{"formula": "a free-standing (110) film of 8 cation layers cut from monoclinic (P21/c) HfO2", "case": "with 2 H2O taken up on each face per 38 Å² cell", "xc": "one-shot HSE06 on r2SCAN+rVV10 orbitals and geometries", "remark": "not checked against measurements", "excess energy over the bulk monoclinic (P21/c) polymorph and free H2O molecules at 0 K [meV per cation]": 53.9}
{"formula": "free-standing (100) slab of monoclinic (P21/c) ZrO2 with 6 cation layers", "case": "surface loading of 4 H2O for every 28 Å² of each face", "xc": "PBEsol on r2SCAN+rVV10 geometries", "remark": "not checked against measurements", "excess energy over the bulk monoclinic (P21/c) polymorph and free H2O molecules at 0 K [meV per cation]": -283.1}
{"formula": "t-Hf0.5Zr0.5O2 (100) slab in vacuum (P42/nmc, 8 cation layers)", "case": "5 H2O adsorbed on each side of the slab per 37 Å² cell, Hf and Zr on alternating planes, indexed to a 3.6 × 3.6 × 5.2 Å bulk cell", "xc": "one-shot HSE06 on r2SCAN+rVV10 orbitals and geometries", "remark": "not checked against measurements", "excess energy over the bulk monoclinic (P21/c) polymorph and free H2O molecules at 0 K [meV per cation]": -48.7, "relative energy of the parent bulk polymorph, referenced to bulk monoclinic P21/c [meV per cation]": 125.5}